DFT results

Crystal; Case; Theory; Remark; Result
bare Ru(0001); "reaction Hf(OtBu)4 → C16H35HfO4* + H* (by C-H scission; Hf(OtBu)4 = tetrakis(tert-butoxo)hafnium) at a full inhibitor layer of butanethiol (bound by BuSH → C4H9S* + ½ H2; 5.7 per nm²), less one molecule per cell,, 1.57 nm² cell"; rev-vdW-DF2//r2SCAN+rVV10; not checked against measurements; "transition-state energy (relative to the separated reactants) 1.71 eV; activation barrier (from the adsorbed state) 2.43 eV; shift of the transition-state energy by the inhibitor (inhibited less uninhibited surface, each at its best site) 3.26 eV; reaction energy (from the separated reactants to the adsorbed products) 1.37 eV"
amorphous Na2Si2O5; reaction Si-O + H2O → Si-OH + H-O of one molecule with one Si-O bond, at one 1.63 Å bond picked as typical, with the attacked Si bonded to 4 O, and the leaving O to 2 Si and 1 Na at angles of 117° and 122° to the bond; r2SCAN+rVV10; "barely checked against measurements; a learned potential made the glass; other bonds change too; probably about 0.2 eV too low, to judge by coupled cluster on molecules; the search is unsure in glasses with a metal; the highest of 2 saddles; a higher saddle may lie on the way"; transition-state energy (relative to the free gas and the empty glass) 1.18 eV
amorphous TiO2 with 4.1 OH/nm²; "reaction O-H* + HfCl4 → O-HfCl3* + HCl at a full inhibitor layer of (dimethylamino)trimethylsilane (bound by SiMe3(NMe2) + H* → SiC3H9* + C2H7N; 3.4 per nm²), less one molecule per cell,, 1.46 nm² surface unit cell"; optB88-vdW//r2SCAN+rVV10; "not checked against measurements; one patch of a glass that a learned potential made"; "transition-state energy (relative to the separated reactants) -0.80 eV; activation barrier (from the adsorbed state) 0.81 eV; shift of the transition-state energy by the inhibitor (inhibited less uninhibited surface, each at its best site) 0.58 eV; reaction energy (from the separated reactants to the adsorbed products) -1.05 eV; reaction energy (from the separated reactants to the separated products) -0.73 eV"
amorphous Al2O3 with 7.2 OH per nm²; "reaction O-H* + GaMe3 → O-GaMe2* + CH4 (GaMe3 = trimethylgallium) at a full inhibitor layer of (dimethylamino)trimethylsilane (bound by SiMe3(NMe2) + H* → SiC3H9* + C2H7N; 2.7 per nm²), less one molecule per cell,, 1.11 nm² cell"; r2SCAN+rVV10; "not checked against measurements; one patch of a glass that a learned potential made; the slab has a lower form"; "transition-state energy (relative to the separated reactants) -0.92 eV; activation barrier (from the adsorbed state) 0.37 eV; shift of the transition-state energy by the inhibitor (inhibited less uninhibited surface, each at its best site) -0.02 eV; reaction energy (from the separated reactants to the adsorbed products) -2.68 eV; reaction energy (from the separated reactants to the separated products) -2.43 eV"
BPSG with an atomic ratio B:P:Si = 3:2:14 (modeled as Si28B6P4O75); reaction Si-O + H2 → Si-H + H-O of one molecule with one Si-O bond, site selected as typical, Si–O distance 1.61 Å, first shell of 4 O for the attacked Si and 2 Si for the leaving O, Si–O–Si = 137°; r2SCAN+rVV10; "barely checked against measurements; the glass is a bond-switching model; probably about 0.2 eV too low, to judge by coupled cluster on molecules"; "transition-state energy (relative to the free gas and the empty glass) 2.70 eV; activation barrier (from the molecule's lowest state beside the bond) 2.69 eV"
clean W(110) surface; "reaction MoCl5 → MoCl4* + Cl* at a full inhibitor layer of 1,3-dimethylimidazol-2-ylidene (bound by IMe → C5H7N2* + ½ H2; 3.4 per nm²), 1.48 nm² surface unit cell"; rev-vdW-DF2//r2SCAN+rVV10; "not checked against measurements; an unconfirmed saddle; the inhibitors move aside, over an unknown barrier"; "transition-state energy (relative to the separated reactants) -2.74 eV; activation barrier (from the adsorbed state) -0.19 eV; shift of the transition-state energy by the inhibitor (inhibited less uninhibited surface, each at its best site) 3.40 eV"
amorphous MoO3 slab with a surface OH density of 4.1 per nm², modeling the native oxide on molybdenum; "reaction O-H* + Ru(tmm)(CO)3 → O-Ru(CO)3(tmm·H)* (Ru(tmm)(CO)3 = tricarbonyl(trimethylenemethane)ruthenium) at a full inhibitor layer of 3-hexyne (bound by hexyne + H* → C6H11*; 2.7 per nm²), less one molecule per cell,, 1.46 nm² surface unit cell"; optB88-vdW//r2SCAN+rVV10; "not checked against measurements; a surface atom is drawn up, over an unknown barrier; an unconfirmed saddle; one patch of a glass that a learned potential made"; "transition-state energy (relative to the separated reactants) 0.70 eV; activation barrier (from the adsorbed state) 1.75 eV; shift of the transition-state energy by the inhibitor (inhibited less uninhibited surface, each at its best site) 0.70 eV"
methylated amorphous SiO2 with 2.8 Si-CH3/nm² and 1.4 OH/nm² (model of SiOCH); "reaction [C2H3O2]* + Ta(NMe2)5 → NMe2* + [C2H3O2]Ta(NMe2)4 (Ta(NMe2)5 = pentakis(dimethylamido)tantalum) at a full inhibitor layer of acetic acid (bound by AcOH + OH* → C2H3O2* + H2O; 0.7 per nm²), 1.45 nm² surface unit cell"; HSE06-D3(BJ)//r2SCAN+rVV10; "not checked against measurements; one patch of a glass that a learned potential made; the slab may have a lower form"; "transition-state energy (relative to the separated reactants) 1.50 eV; activation barrier (from the adsorbed state) 2.27 eV; reaction energy (from the separated reactants to the adsorbed products) -1.72 eV; reaction energy (from the separated reactants to the separated products) -0.75 eV"
clean Cu(111) surface; "reaction [C11H19O2]* + Hf(NMe2)4 → NMe2* + [C11H19O2]Hf(NMe2)3* (Hf(NMe2)4 = tetrakis(dimethylamido)hafnium) at a full inhibitor layer of 2,2,6,6-tetramethyl-3,5-heptanedione (enol) (bound by Hthd → C11H19O2* + ½ H2; 1.3 per nm²), 1.48 nm² surface unit cell"; optB88-vdW//r2SCAN+rVV10; "not checked against measurements; an unconfirmed saddle"; transition-state energy (relative to the separated reactants) -1.61 eV
amorphous Si3N4 with 4.3 NH2 and 4.3 NH per nm²; "reaction [C5H7O2]* + HfI4 → I* + [C5H7O2]HfI3 at a full inhibitor layer of acetylacetone (enol) (bound by Hacac + NH2* → C5H7O2* + NH3; 3.4 per nm²), less one molecule per cell,, 1.16 nm² cell"; r2SCAN+rVV10; "not checked against measurements; its edge-sharing tetrahedra may be unusually reactive; one patch of a glass that a learned potential made; the slab has a lower form"; "transition-state energy (relative to the separated reactants) 0.46 eV; activation barrier (from the adsorbed state) 2.12 eV; reaction energy (from the separated reactants to the adsorbed products) -1.35 eV; reaction energy (from the separated reactants to the separated products) -0.52 eV"
wurtzite CoO(0001) with 5.7 bridging OH per nm² (a model of native cobalt oxide); "reaction O-H* + Hf(NMe2)4 → O-Hf(NMe2)3* + HNMe2 (Hf(NMe2)4 = tetrakis(dimethylamido)hafnium) at a full inhibitor layer of acetic acid (bound by AcOH + OH* → C2H3O2* + H2O; 5.7 per nm²), less one molecule per cell,, 1.40 nm² surface unit cell"; rev-vdW-DF2//r2SCAN+rVV10; "not checked against measurements; this method nearly closes the oxide's gap"; "transition-state energy (relative to the separated reactants) 0.75 eV; activation barrier (from the adsorbed state) 1.45 eV; reaction energy (from the separated reactants to the adsorbed products) -0.09 eV; reaction energy (from the separated reactants to the separated products) -0.38 eV"
Si(100)-(2×1), with one H on each dimer atom; "reaction Si-H* + Hf(NMe2)4 → Si-Hf(NMe2)3* + HNMe2 (Hf(NMe2)4 = tetrakis(dimethylamido)hafnium) at a full inhibitor layer of butylphosphonic acid (bound by BuPO3H2 + H* → PC4H10O3* + H2; 5.1 per nm²), less one molecule per cell,, 1.18 nm² cell"; HSE06-D3(BJ)//r2SCAN+rVV10; "not checked against measurements; a structure isn't fully relaxed; a surface atom is drawn up, over an unknown barrier; from a constrained structure, not a true saddle; its electronic state is in doubt; other bonds change too"; "transition-state energy (relative to the separated reactants) 6.86 eV; activation barrier (from the adsorbed state) 7.56 eV"